Simulation summary

LiSc5Hf2(AsO4)8 [#121]; r2SCAN; formation energy: -2.37 eV per atom
VBO4 [P21/c]; r2SCAN; formation energy: -2.48 eV per atom
Fe4As5Se3 [#1]; r2SCAN; formation energy: -0.20 eV per atom
Rb5Mn2O8(O2)2 [#12]; r2SCAN; formation energy: -1.47 eV per atom
KAlTe2 [#122]; r2SCAN; formation energy: -0.93 eV per atom
MoN2 (molybdenum dinitride) [#194], NSP calculation; r²SCAN+rVV10; formation energy: 0.26 eV per atom
Ni2Pd3Pt5 [P4/mmm]; r2SCAN; formation energy: -0.07 eV per atom
Ca2BiMnO6 [#36]; HSE06; formation energy: -2.04 eV per atom